With r2SCAN+U, we obtain for O13 P2 Ti1 W2 (space group P2<sub>1</sub>, #4) a volume per atom of 13.6 Å^3/atom.

With HSEsol, we obtain for Mg2CdSe3 (space group Cc) a volume per atom of 26.5 Å^3/atom.

With r2SCAN+rVV10, we obtain for Cd1 Li2 S4 Si1 (space group I-42m, #121) a volume per atom of 18.9 Å^3/atom.

Calculations on Al1 Co3 Fe7 Mn1 (space group Pmm2, #25) with r2SCAN yield a volume per atom of 11.8 Å^3/atom.

With HSE06, we obtain for F6 H4 O20 Th5 Y10 (space group C2/m, #12) a volume per atom of 13.5 Å^3/atom.

With r2SCAN+rVV10, we obtain for Rb2 Si1 Te3 (space group C2/m, #12) a volume per atom of 40.2 Å^3/atom.

Calculations on Ir2 Mn1 Ti1 (space group Fm-3m, #225) with r2SCAN yield a volume per atom of 14.5 Å^3/atom.

Calculations on Cs1 Hf1 Li1 Se3 (space group Cmcm, #63) with r2SCAN+rVV10 yield a volume per atom of 26.6 Å^3/atom.